Simulation summary

## decomposition of adsorbed CHC(C)O to adsorbed CCO and adsorbed CH on the Ir(100) surface
harmonic transition-state theory on optB88-vdW//rev-vdW-DF2 results
remark: the same calculation in rev-vdW-DF2 missed its lab check on barriers
log10 k$_{f}$(200 °C) in s⁻¹: 6.3
log10 k$_{f}$(300 °C) in s⁻¹: 7.6
log10 k$_{f}$(400 °C) in s⁻¹: 8.5
base-10 logarithm of the per-site reverse rate constant in s⁻¹ at 300 °C and unit coverages: -1.9

## adsorbed SiHCl$_{3}$ → adsorbed SiHCl$_{2}$ + adsorbed Cl on Ni/Si-terminated NiSi(111) bearing 1.9 Me-amd ligands per nm², 1.54 nm² cell, Me-amd: N,N'-dimethylacetamidinate
harmonic transition-state theory on RPBE//rev-vdW-DF2 results
remark: the layer rearranges into a higher form than its reference, and a lower one may exist; the search may have missed a lower arrangement of the layer; the path may rise further; only an estimate, as no saddle converged; the reactant is unbound in this method, so this means little
log10 k$_{f}$(200 °C) in s⁻¹: 2.0
log10 k$_{f}$(300 °C) in s⁻¹: 3.7
log10 k$_{f}$(400 °C) in s⁻¹: 4.9

## elementary step RhH(PF$_{3}$)$_{4}$* → Rh(PF$_{3}$)$_{4}$* + H* on PF$_{3}$-covered Rh(111) with 1.9 preadsorbed PF$_{3}$ per nm², lateral cell area: 1.57 nm²
harmonic transition-state theory on optB88-vdW//rev-vdW-DF2 results
remark: the same calculation in rev-vdW-DF2 missed its lab check on clean surfaces' barriers; may be too fast, as any rise to the separated fragments isn't counted
log10 k$_{f}$(200 °C) in s⁻¹: 12.0
log10 k$_{f}$(300 °C) in s⁻¹: 12.2
log10 k$_{f}$(400 °C) in s⁻¹: 12.4
base-10 logarithm of the reaction probability per incident gas molecule at 300 °C, if not blocked by the layer: 0.0

## the reaction CH2* → CH* + H* on Al/Ru-terminated RuAl(110)
harmonic transition-state theory on optB88-vdW//rev-vdW-DF2 results
remark: the same calculation in rev-vdW-DF2 missed its lab check on barriers
log10 k$_{f}$(200 °C) in s⁻¹: 11.2
log10 k$_{f}$(300 °C) in s⁻¹: 11.6
log10 k$_{f}$(400 °C) in s⁻¹: 11.8
base-10 logarithm of the per-site reverse rate constant in s⁻¹ at 300 °C and unit coverages: 5.4

## conversion of adsorbed Mo((CH$_{3}$)$_{3}$CN)2(N(CH$_{3}$)$_{2}$)2 into Mo((CH$_{3}$)$_{3}$CN)2(CH$_{3}$NCH$_{2}$)(N(CH$_{3}$)$_{2}$) and an H atom, both adsorbed, on molybdenum (110) precovered by 14.3 Zn atoms per square nanometre, lateral cell area: 1.75 nm²
harmonic transition-state theory on RPBE//rev-vdW-DF2 results
remark: may be too fast, as any rise to the separated fragments isn't counted; the reactant is unbound in this method, so this means little
log10 k$_{f}$(200 °C) in s⁻¹: 1.8
log10 k$_{f}$(300 °C) in s⁻¹: 4.0
log10 k$_{f}$(400 °C) in s⁻¹: 5.6

## O$_{3}$* → O$_{2}$* + O* on Ru(0001) precovered with 5.9 Cl/nm², lateral cell area: 1.02 nm²
harmonic transition-state theory on r2SCAN+rVV10//rev-vdW-DF2 results
remark: the same calculation in rev-vdW-DF2 missed its lab check on clean surfaces' barriers; an adsorbed state may be short-lived; it may split as it lands; no saddle, as the path falls straight to the products
log10 k$_{f}$(200 °C) in s⁻¹: 13.0
log10 k$_{f}$(300 °C) in s⁻¹: 13.0
log10 k$_{f}$(400 °C) in s⁻¹: 12.9

## reaction Al(EtCp)Cl* → AlCl* + (EtCp)* on Al-terminated NiAl(100)
harmonic transition-state theory on optB88-vdW//rev-vdW-DF2 results
remark: the same calculation in rev-vdW-DF2 missed its lab check on barriers; an adsorbate's ring lies on the surface, and has nearly left its metal; the barrier may be far too high, as the path may not begin at the reactant's lowest pose; no saddle, as the path falls straight to the products
log10 k$_{f}$(200 °C) in s⁻¹: 8.0
log10 k$_{f}$(300 °C) in s⁻¹: 9.3
log10 k$_{f}$(400 °C) in s⁻¹: 10.1

## reaction Hf(N(CH3)2)3(Cp)* → Hf(N(CH3)2)3* + (Cp)* on Si-terminated HfSi(210) (axes b < c < a)
harmonic transition-state theory on optB88-vdW//rev-vdW-DF2 results
remark: the same calculation in rev-vdW-DF2 missed its lab check on barriers; DFT didn't follow the whole path
log10 k$_{f}$(200 °C) in s⁻¹: 8.0
log10 k$_{f}$(300 °C) in s⁻¹: 8.9
log10 k$_{f}$(400 °C) in s⁻¹: 9.5
base-10 logarithm of the per-site reverse rate constant in s⁻¹ at 300 °C and unit coverages: -4.4
log10 of the fraction of gas-phase collisions with the surface that lead to reaction at 300 °C: 0.0

## reaction Al(EtCp)Cl2* → Al(EtCp)Cl* + Cl* on Al/Ir-terminated IrAl(110)
harmonic transition-state theory on optB88-vdW//rev-vdW-DF2 results
remark: the same calculation in rev-vdW-DF2 missed its lab check on barriers; an adsorbate's ring lies on the surface, and has nearly left its metal
log10 k$_{f}$(200 °C) in s⁻¹: 8.2
log10 k$_{f}$(300 °C) in s⁻¹: 9.0
log10 k$_{f}$(400 °C) in s⁻¹: 9.6
base-10 logarithm of the per-site reverse rate constant in s⁻¹ at 300 °C and unit coverages: 9.0

## reaction AlCpI* → AlI* + (Cp)* on Al-terminated Ni2Al3(10-11)
harmonic transition-state theory on rev-vdW-DF2 results
remark: this method missed its lab check on barriers; the barrier may be far too high, as the top wasn't joined to the reactant; no saddle, as the path falls straight to the products
log10 k$_{f}$(200 °C) in s⁻¹: 9.6
log10 k$_{f}$(300 °C) in s⁻¹: 10.2
log10 k$_{f}$(400 °C) in s⁻¹: 10.7
base-10 logarithm of the per-site reverse rate constant in s⁻¹ at 300 °C and unit coverages: 5.8

## reaction TiBr4* → TiBr3* + Br* on Al-terminated γ-TiAl(110) precovered with 8.8 CH3 per nm², lateral cell area: 1.37 nm²
harmonic transition-state theory on optB88-vdW//rev-vdW-DF2 results
remark: the same calculation in rev-vdW-DF2 missed its lab check on clean surfaces' barriers; the surface itself rearranges; the layer rearranges into a lower form than its reference; counts from the reactant's rearranged layer; the top may be too high, as its layer is in a higher form than the reactant's; the search may have missed a lower arrangement of the layer; may include a further rebuilding of the surface; the layer is metastable; only an estimate, as no saddle converged; may be too fast, as any rise to the separated fragments isn't counted
log10 k$_{f}$(200 °C) in s⁻¹: 1.3
log10 k$_{f}$(300 °C) in s⁻¹: 3.1
log10 k$_{f}$(400 °C) in s⁻¹: 4.4

## elementary step TiI4* → TiI3* + I* on C54-phase TiSi2(111) (Si termination) with I pre-adsorbed at 5.9 per nm², simulation cell of 1.36 nm² in the surface plane
harmonic transition-state theory on r2SCAN+rVV10//rev-vdW-DF2 results
remark: the same calculation in rev-vdW-DF2 missed its lab check on clean surfaces' barriers; the layer has a lower arrangement that the search missed; the surface itself rearranges; only an estimate, as no saddle converged; may be too fast, as any rise to the separated fragments isn't counted
log10 k$_{f}$(200 °C) in s⁻¹: -18.1
log10 k$_{f}$(300 °C) in s⁻¹: -12.9
log10 k$_{f}$(400 °C) in s⁻¹: -9.3
base-10 logarithm of the reaction probability per incident gas molecule at 300 °C, if not blocked by the layer: -25.3

## the reaction Al(C2H5)(Cp)* → Al(Cp)* + C2H5* on Al/Cu-terminated η2-CuAl(001) (axes b < c < a)
harmonic transition-state theory on rev-vdW-DF2 results
remark: this method missed its lab check on barriers
log10 k$_{f}$(200 °C) in s⁻¹: 10.0
log10 k$_{f}$(300 °C) in s⁻¹: 10.7
log10 k$_{f}$(400 °C) in s⁻¹: 11.2
base-10 logarithm of the per-site reverse rate constant in s⁻¹ at 300 °C and unit coverages: 8.4

## dissociation of adsorbed Si$_{2}$H$_{6}$ into 2 SiH$_{3}$* on Si-terminated NiSi$_{2}$(111) precovered with 7.8 CO nm⁻², lateral cell area: 1.15 nm²
harmonic transition-state theory on rev-vdW-DF2 results
remark: this method missed its lab check on clean surfaces' barriers; the surface itself rearranges; the layer rearranges into a lower form than its reference; the layer has a lower arrangement that the search missed; counts from the reactant's rearranged layer; the top may be too high, as its layer is in a higher form than the reactant's; the layer is metastable
log10 k$_{f}$(200 °C) in s⁻¹: -2.9
log10 k$_{f}$(300 °C) in s⁻¹: -0.4
log10 k$_{f}$(400 °C) in s⁻¹: 1.3

## the reaction ZrCp2Cl2* + SiH3* → ZrCp2Cl* + SiH3Cl* on Si-terminated ZrSi2(021) (axes c < a < b)
harmonic transition-state theory on r2SCAN+rVV10//rev-vdW-DF2 results
remark: the same calculation in rev-vdW-DF2 missed its lab check on barriers; the barrier may be far too high, as the path may not begin at the reactant's lowest pose
base-10 logarithm of the per-site forward rate constant in s⁻¹ at 200 °C and unit coverages: -4.5
base-10 logarithm of the per-site forward rate constant in s⁻¹ at 300 °C and unit coverages: -1.6
base-10 logarithm of the per-site forward rate constant in s⁻¹ at 400 °C and unit coverages: 0.5
base-10 logarithm of the per-site reverse rate constant in s⁻¹ at 300 °C and unit coverages: 9.0

## Al(C$_{2}$H$_{5}$)I$_{2}$* → AlI$_{2}$* + C$_{2}$H$_{5}$* on aluminum-terminated D0₂₃-phase ZrAl$_{3}$(110)
harmonic transition-state theory on RPBE//rev-vdW-DF2 results
remark: the saddle has no imaginary mode on a rigid slab
log10 k$_{f}$(200 °C) in s⁻¹: 9.3
log10 k$_{f}$(300 °C) in s⁻¹: 9.8
log10 k$_{f}$(400 °C) in s⁻¹: 10.2
base-10 logarithm of the per-site reverse rate constant in s⁻¹ at 300 °C and unit coverages: 9.1
log10 of the fraction of gas-phase collisions with the surface that lead to reaction at 300 °C: 0.0